Computed values

## interstitial B at the (114)[1-10] symmetric tilt grain boundary in C11b MoSi2, one solute atom per 0.81 nm²
r2SCAN results
remark: not checked against measurements; the host has moments that may be an artifact; the fracture surfaces are metastable
free surface segregation energy E_seg (bulk MoSi2 interstitial reference, solute in its lowest-energy site on either fracture surface, exothermic negative): -2.22 eV

## interstitial O at the coincidence interface of tetragonal MoSi2(110) with N-terminated TiN(111), one solute atom per 0.71 nm², matched at 4:9 surface cells, rotated by 0.1°, TiN strained by 0.9% and 0.6%
r2SCAN results
remark: not checked against measurements; an idealized interface, with no sites tried inside the TiN; the fracture surfaces are metastable
free-surface segregation energy from an interstitial site in bulk MoSi2 (negative if bound), solute on the MoSi2 fracture surface: -5.59 eV